Calculated properties

Within GGA-PBEsol, Ag7AuSn2Sb2 (Fmm2) is found to have a D(E) averaged from about 0.4 eV below to about 0.4 eV above EF of 0.307 states/eV per atom, a modulus of rigidity (Hill average) of 15.33 GPa, an E_VRH of 43.52 GPa, a maximum zone-centre vibrational frequency of the computational cell of 151.2 cm^-1, a formation energy referenced to the P4mm phases of Ag4SnSb and Au4SnSb of -2.741 meV atom⁻¹ and a ν_VRH of 0.420.

Within GGA-PBEsol, Cu5InGe (P4/mmm) is found to have a B0 of 126 GPa.

Within MACE-MPA-0 (machine-learned potential), MoIrAl (Imma) (remark: without LO-TO splitting) is found to have a top zone-centre optical mode of 309 cm^-1.

Within r²SCAN, TbSH (P4/nmm) is found to have a net spin moment of 2.00 μB/atom.